Computed values

When Bi2O2Te [I4/mmm] (+1% uniaxial strain along [110]) is calculated with TM, the average DOS within approximately ±0.2 eV of the Fermi level is 0.050 states/eV per atom.

When Co$_2$AlSi$_2$ [P$\bar{3}$m1, no. 164] (-3% biaxial strain in the (0001) plane, other dimensions held) is calculated with HLE17, the average DOS within approximately ±0.2 eV of the Fermi level is 0.252 states/eV per atom.

When TiMoReS$_6$ [P3m1, no. 156] (at 4 GPa) is calculated with r2SCAN, the average DOS within approximately ±0.2 eV of the Fermi level is 0.322 states/eV per atom, the spin polarization ratio near the Fermi energy is 56.39 % and the largest atomic spin magnetic moment is 0.463 μB.

When CrRh$_2$Te$_4$ [C2/m, no. 12] is calculated with r2SCAN, the average DOS within approximately ±0.2 eV of the Fermi level is 0.420 states/eV per atom, the spin polarization ratio near the Fermi energy is 26.64 % and the largest atomic spin magnetic moment is 3.182 μB.

We ran MS1 on HfZrS$_3$ [C2/m, no. 12] (+0.8% uniaxial strain along [100]) and found that its average DOS within approximately ±0.2 eV of the Fermi level is 0.442 states/eV per atom.

When Zr4CrN5 [R-3m] (+3.6% uniaxial strain along [0001], other dimensions held) is calculated with r2SCAN, the average DOS within approximately ±0.2 eV of the Fermi level is 0.286 states/eV per atom, the spin polarization ratio near the Fermi energy is -20.20 % and the largest atomic spin magnetic moment is 2.531 μB.

We ran HSE06 on Co$_2$PdSi$_2$ [P4/mbm, no. 127] and found that its average DOS within approximately ±0.2 eV of the Fermi level is 0.336 states/eV per atom.

We ran r2SCAN on HgIn$_7$ [Fm$\bar{3}$m, no. 225] and found that its average DOS within approximately ±0.2 eV of the Fermi level is 0.362 states/eV per atom.

We ran r2SCAN+SOC on Mo$_4$Pt$_5$Pd [P4/mmm, no. 123] and found that its average DOS within approximately ±0.2 eV of the Fermi level is 0.818 states/eV per atom.

When FeSi-type PtAl (+0.5% uniaxial strain along [110]) is calculated with PBEsol, the average DOS within approximately ±0.2 eV of the Fermi level is 0.203 states/eV per atom, the strain energy is 0.242 meV/atom and the axial stress under uniaxial loading (tensile positive) is 1.046 GPa.

When PbSnZnSe$_3$ [I4mm, no. 107] (at 3 GPa) is calculated with r2SCAN+rVV10 (remark: doubtful: the average over energy may be far from the value at the Fermi level itself, and can even change the other way), the average DOS within approximately ±0.2 eV of the Fermi level is 0.101 states/eV per atom.

When La$_3$Pd$_2$Ge$_4$ [C2/m, no. 12] (+0.5% uniaxial strain along [010]) is calculated with PBEsol, the average DOS within approximately ±0.2 eV of the Fermi level is 0.545 states/eV per atom, the strain energy is 0.145 meV/atom and the axial stress under uniaxial loading (tensile positive) is 0.520 GPa.

We ran LDA on Cu$_2$MoCl$_6$ [R$\bar{3}$, no. 148] (-0.75% biaxial strain in the (0001) plane) and found that its average DOS within approximately ±0.2 eV of the Fermi level is 0.470 states/eV per atom, its spin polarization ratio near the Fermi energy is 99.98 % and its largest atomic spin magnetic moment is 1.635 μB.

When V$_2$CrSi$_6$ [C222, no. 21] (+3% biaxial strain in the (100) plane, other dimensions held) is calculated with PBEsol, the average DOS within approximately ±0.2 eV of the Fermi level is 0.645 states/eV per atom, the strain energy is 32.08 meV/atom and the mean biaxial stress (tension positive) is 13.14 GPa.

We ran PBEsol on Ba$_2$Au$_2$Sn [C2/c, no. 15] and found that its average DOS within approximately ±0.2 eV of the Fermi level is 0.337 states/eV per atom, its modulus of rigidity (Hill average) is 18.64 GPa, its VRH Young's modulus is 49.42 GPa, its ν (Hill average) is 0.326, its longitudinal sound speed in the polycrystalline material is 2.819 km/s and its isotropic aggregate V$_S$ is 1.434 km/s.

We ran r2SCAN on TiPt$_2$Al [P4/mmm, no. 123] (-2% biaxial strain in the (001) plane) and found that its average DOS within approximately ±0.2 eV of the Fermi level is 0.520 states/eV per atom, its mean Fermi speed is 4.424 10⁵ m/s and its mean biaxial stress (tension positive) is -4.558 GPa.

When Mg3Y2Co2 [Cmmm] is calculated with LDA, the average DOS within approximately ±0.2 eV of the Fermi level is 0.814 states/eV per atom.

We ran r2SCAN+D3(BJ) on Ta$_2$Te$_3$ [C2/m, no. 12] (+1% biaxial strain in the (001) plane) and found that its average DOS within approximately ±0.2 eV of the Fermi level is 0.314 states/eV per atom, its strain energy is 1.700 meV/atom and its mean biaxial stress (tension positive) is 1.074 GPa.

We ran LDA on W$_4$NbMo$_5$ [P4/mmm, no. 123] (on the lattice of Ta4NbMo5) (remark: doubtful) and found that its average DOS within approximately ±0.2 eV of the Fermi level is 0.629 states/eV per atom.

We ran WC on Pd$_5$Cu$_3$ [P4/mmm, no. 123] (+2.25% shear strain between [100] and [001]) and found that its average DOS within approximately ±0.2 eV of the Fermi level is 1.144 states/eV per atom.

When WC-type molybdenum monocarbide is calculated with r2SCAN, the average DOS within approximately ±0.2 eV of the Fermi level is 0.197 states/eV per atom, the mean Fermi speed is 5.816 10⁵ m/s, the modulus of rigidity (Hill average) is 249.5 GPa, the VRH Young's modulus is 609.0 GPa, the C$_{11}$ is 639.9 GPa and the C$_{12}$ is 226.2 GPa.

When ZrMnGe [P$\bar{6}$2m, no. 189] (spins parallel) is calculated with AM05, the average DOS within approximately ±0.2 eV of the Fermi level is 0.725 states/eV per atom, the spin polarization ratio near the Fermi energy is 13.13 % and the largest atomic spin magnetic moment is 2.642 μB.

We ran mBEEF on NbTa$_4$PtAl$_2$ [Pm, no. 6] (on the lattice of NbMo4PtAl2) and found that its average DOS within approximately ±0.2 eV of the Fermi level is 0.471 states/eV per atom.

When MoRh$_2$Al$_5$ [Cm, no. 8] is calculated with HSE06, the average DOS within approximately ±0.2 eV of the Fermi level is 0.283 states/eV per atom.

When Ga$_2$AlN$_2$P [P3m1, no. 156] (at 20 GPa) is calculated with rMS-RPBEl, the average DOS within approximately ±0.2 eV of the Fermi level is 0.099 states/eV per atom.

When Hf2W [C2/m] is calculated with LDA, the average DOS within approximately ±0.2 eV of the Fermi level is 0.930 states/eV per atom.

When HfTe$_2$ (hafnium ditelluride) [P$\bar{3}$m1, no. 164] is calculated with r2SCAN, the average DOS within approximately ±0.2 eV of the Fermi level is 0.135 states/eV per atom.

We ran r2SCAN on Hf$_3$TiPt$_6$ [Amm2, no. 38] (+1% biaxial strain in the (001) plane, other dimensions held) and found that its average DOS within approximately ±0.2 eV of the Fermi level is 0.476 states/eV per atom, its strain energy is 4.732 meV/atom and its mean biaxial stress (tension positive) is 4.472 GPa.

We ran r2SCAN+D3(BJ) on RuAu$_2$O$_5$ [I4mm, no. 107] and found that its average DOS within approximately ±0.2 eV of the Fermi level is 0.221 states/eV per atom.

When Mo$_2$Mn$_2$FeCoGa$_2$ [P$\bar{4}$m2, no. 115] is calculated with r2SCAN, the average DOS within approximately ±0.2 eV of the Fermi level is 0.743 states/eV per atom.

When Nb8Co [Fmmm] (at 4 GPa) is calculated with PBEsol, the average DOS within approximately ±0.2 eV of the Fermi level is 0.947 states/eV per atom and the largest atomic spin magnetic moment is 0.112 μB.

As measured, unstrained YCo5 (CaCu5 type, P6/mmm) has an ordered moment of 1.74 μB (for Co, neutron diffraction). We ran PBEsol on YCo$_5$ [P6/mmm, no. 191] (+1.5% shear strain between [11-20] and [1-100]) and found that its average DOS within approximately ±0.2 eV of the Fermi level is 1.573 states/eV per atom, its spin polarization ratio near the Fermi energy is -76.44 %, its largest atomic spin magnetic moment is 1.465 μB, its strain energy is 0.433 meV/atom and its shear stress τ is 0.758 GPa.